{"formula": "O vacancy near the amorphous SiO2/amorphous InGaZnO4 interface (model 2)", "case": "0.5 Å into the amorphous InGaZnO4 from interface 2", "xc": "hybrid DFT (HSE06)", "remark": "one site in one model; one charge is only metastable; the glass itself may hold the carrier; the defect moves or rebonds away from this site; a lower structure may be missing; this method missed its lab check", "(+2/0) charge transition level above the a-InGaZnO4 VBM [eV]": 3.15}
{"formula": "V_O + N near the interface of a-Al2O3 on a-InGaZnO4", "case": "0.6 Å into the amorphous Al2O3 from interface 1", "xc": "HISS", "remark": "one site in one model; a metastable level in HSE06; the same calculation in HSE06 missed its lab check", "(0/-1) charge transition level above the a-InGaZnO4 VBM [eV]": 2.19}